Crystal; System; Functional; Remark; Polarization switching barrier [meV per formula unit]
polar orthorhombic (Pca21) ZrO2 with Al on 6.25% of the cation sites and Ta on 6.25% of the cation sites; stress-free, one quasi-random Zr28Al2Ta2O64 cell, uniform polarization reversal with the polar and spacer layers swapping roles; r2SCAN; "not checked against measurements; another path to the same state is lower"; 32.9